Computed values

* Mn3Co2Pt3Ni4 (P2/m), +1.12% shear strain between [100] and [010]: PBEsol density of states within about 0.4 eV of the Fermi level 1.263 states/eV per atom, spin polarisation near the Fermi level 7.52 %, largest spin moment on one atom 3.227 μB, energy relative to the unstrained cell 0.525 meV/atom, shear stress 1.252 GPa